First-principles data

When a (001)-oriented CdIn<sub>2</sub>Br<sub>4</sub> surface (Pbam, orthorhombic) is calculated with r²SCAN, the surface energy γ is 0.13 J/m2.

When a (100)-oriented Mn<sub>5</sub>Fe<sub>2</sub> surface (C2/c, monoclinic) is calculated with r²SCAN, the surface energy γ is 1.92 J/m2.

When the (101) surface of Cu4HfTe4 (I-42m) is calculated with r2SCAN+rVV10, the surface energy γ is 0.58 J/m2.

When a (001)-oriented ordered NiSn<sub>0.25</sub>Ge<sub>0.75</sub> surface (P2<sub>1</sub>/m, monoclinic) (spin-paired calculation) is calculated with r²SCAN, the surface energy γ is 1.29 J/m2.